Calculated properties

Rh2SiAs in Pmc21 | DFT-PBEsol (remark: without LO-TO splitting) | highest phonon wavenumber at q = 0 (without LO–TO splitting) 393 cm-1
CsIO3 in R3m, -1.6% biaxial strain in the (0001) plane | BLYP (remark: without LO-TO splitting) | highest phonon wavenumber at q = 0 (without LO–TO splitting) 641 cm-1